Computed values

formula; space group; case; method; remark; result; measured
CrWN2; P-6m2; -1.5% biaxial strain in the (0001) plane; DFT (PBEsol); doubtful; strain perpendicular to the (0001) plane 0.674 %; -
Fe2ScIn3S8; R-3m; -; DFT (PBE); -; volume per atom 21.5 Å³/atom; -
ReSeTe; P-6m2; -; rev-vdW-DF2; -; "unit cell dimension a 3.464 Å; lattice constant c 13.16 Å; mass density 9.542 g/cm³; ⟨dNN⟩ 2.621 Å"; -
AgIn2Sr; P4/mmm; -; PBE+D3(BJ); doubtful: it includes the strain energy of another functional's geometry; formation energy per atom -0.25 eV per atom; -
Ag2CoCu; Pmm2; -1.5% biaxial strain in the (001) plane; PET-OMat-S (machine-learned potential); -; "elastic strain energy 3.173 meV per atom; average in-plane stress (tensile positive) -2.301 GPa"; -
CoNa2O4Sn; C2/m; +2% biaxial strain in the (001) plane, other dimensions held; r2SCAN+rVV10; -; maximum site-projected spin moment 2.584 μB; -
Fe3Co2Mn; Cmmm; -; revPBE; -; net magnetic moment μ 2.15 μ_B/atom; -
N8Nb3Ta3V2; P3m1; -0.8% biaxial strain in the (0001) plane; DFT (PBEsol); -; strain perpendicular to the (0001) plane 0.291 %; -
ordered CrP0.5As0.5; P-6m2; -; PW91; -; net magnetic moment μ 1.09 μ_B/atom; -
ordered Cd0.5Hg0.5Te; P-6m2; -; revTPSS; -; mean magnitude of the group velocity on the Fermi surface 2.772 10⁵ m/s; -
O6SeW; P4/mmm; -; DFT (PBE); -; formation energy per atom -1.00 eV per atom; -
silica (SiO2); I41/amd; -; DFT-LDA; -; computed band gap Eg 5.76 eV; SiO2 (phase not stated): band gap 9.0 eV (indirect)